Simulation summary

Calculations on one impact of a neutral 50 eV Ar atom on clean W(110) surface (normal incidence, aimed 0.1 Å from the topmost W atom, impact parameters 0.10 Å to top-layer W and 1.48 Å to W lying 2.1 Å below the top, slab temperature 0 K, at maximum force on the projectile) with PBEsol on r2SCAN geometries (remark: not checked against measurements; one trajectory, not a mean) yield a potential energy referenced to the undisturbed surface and a distant projectile of 40.83 eV.